Task: estimate the r²SCAN+rVV10 result for Zr2IBr5 (space group Amm2).
Answer: energy spacing of the two uppermost valence bands 2.87 eV

Q: What does r²SCAN+rVV10 give for CsLi3Sn4Br12 (space group Im-3)?
A: The ⟨q_Bader⟩(Cs) is 0.86 e, the ⟨q_Bader⟩(Li) is 0.92 e, the ⟨q_Bader⟩(Sn) is 1.21 e and the ⟨q_Bader⟩(Br) is -0.70 e.

Q: What does DFT (r2SCAN) give for CaTi2Ga4 (space group I4/mmm) (remark: metallic, and in good metals electrons carry most of the heat)?
A: The Wiedemann–Franz electronic thermal conductivity at 300 K is 15 W m⁻¹ K⁻¹, the bulk-to-shear modulus ratio is 1.69, the longitudinal wave velocity is 5.37 km/s, the shear wave velocity is 3.09 km/s, the mean sound speed is 3.43 km/s, the Debye temperature TD is 390 K and the amorphous limit of the lattice thermal conductivity is 0.94 W m⁻¹ K⁻¹.

Task: estimate the DFT (r2SCAN) result for HgTcF5 (space group C2/c).
Answer: total magnetic moment per atom 0.0 μB per atom